{"compound": "hexagonal Ti6SnGePt", "space_group": "P-6, no. 174", "method": "r²SCAN", "mass per unit volume [g/cm^3]": 7.191, "average nearest-neighbour interatomic distance [angstrom]": 2.630, "unit-cell edge length a [angstrom]": 7.377, "cell length c [angstrom]": 3.301, "Ge–neighbour distance averaged over the 9 closest atoms [angstrom]": 2.686, "Sn–neighbour distance averaged over the 9 closest atoms [angstrom]": 2.873}
{"compound": "monoclinic ordered ZnCuSn1.5Si0.5P4", "space_group": "C2, no. 5", "method": "r²SCAN", "mass per unit volume [g/cm^3]": 4.432, "average nearest-neighbour interatomic distance [angstrom]": 2.325, "unit-cell edge length a [angstrom]": 7.780, "unit-cell edge length b [angstrom]": 11.02, "cell length c [angstrom]": 7.778, "interaxial angle β in the conventional cell [°]": 90.04}